Calculated properties

According to DFT-r2SCAN, Li₆UPd₁₂ (R3̄, rhombohedral) has a density of 9.12 g/cm³, an energy above competing phases of 37 meV/atom, a cohesive energy of 3.79 eV/atom and a states at Fermi level of 0.30 per eV per atom.

At the DFT-r2SCAN level, the neutral Al vacancy (V(Al)) in chalcopyrite AgAlSe₂ shows a change of the net moment by a vacancy of 1 μB.

According to r²SCAN+rVV10, against HSE06's band edges, interstitial H in Hg2ZnSe3 (Cc) has a formation energy of interstitial H⁺ at the valence-band top of 0.66 eV.

At the DFT-r2SCAN level, interstitial B in monoclinic Co4Al13 (C2/m) shows a binding energy of one added B atom of -1.55 eV, a volume that one added B atom takes up of 2.1 Å³ and a change of the cell's net moment with one B atom added of 0.00 μB.

At the G0W0 with spin-orbit coupling level, Ca₂Sn₃O₈ (C2/m, monoclinic) shows a calculated band gap of 4.97 eV.

At the DFT-r2SCAN level, CsNa₃Li₁₂Ge₄O₁₆ (I4/m, tetragonal) shows a net magnetic moment of 0.00 μB/atom.

According to DFT-HSE06, Ba₂SrTi₂O₇ (I4/mmm, tetragonal) has a calculated least direct gap of 3.63 eV, a calculated band gap with spin-orbit coupling of 3.48 eV, a density of 5.74 g/cm³ and an energy above competing phases of 22 meV/atom.

At the DFT-r2SCAN level, the H interstitial (Hᵢ) in Sc₃Ru₂Zn (P4/mmm, tetragonal) shows a binding energy of one added H atom of 0.63 eV, a volume that one added H atom takes up of 3.5 Å³ and a change of the cell's net moment with one H atom added of 0.00 μB.

According to r²SCAN+rVV10, SrNi3B (Imma) has a bulk modulus of 111 GPa.

According to optB86b-vdW, gray As has an exfoliation energy of 22.7 meV/Å².

According to DFT-HSE06, CaCd₃O₄ (Cmmm, orthorhombic) has a volume of 13.2 Å³/atom.

According to DFT-r2SCAN, beta-PdZn (P4/mmm, tetragonal) has a density of 10.25 g/cm³, an energy above competing phases of -69 meV/atom, a cohesive energy of 3.38 eV/atom and a states at Fermi level of 0.20 per eV per atom.

According to DFT-HSE06, BaB4Se7 (Pmn21) has a calculated band gap of 3.06 eV.

At the DFT-r2SCAN level, La₂Ir₃Sn₅ (Ibam, orthorhombic) shows a net magnetic moment of 0.00 μB/atom.

According to DFT-r2SCAN, the (100) surface plane of ordered Hf₀.₈₇₅Zr₀.₁₂₅O₂ (P1, triclinic) has a surface energy of 1.45 J/m2.

At the DFT-r2SCAN level, HfNF (P2₁/c, monoclinic) shows a net magnetic moment of 0.00 μB/atom.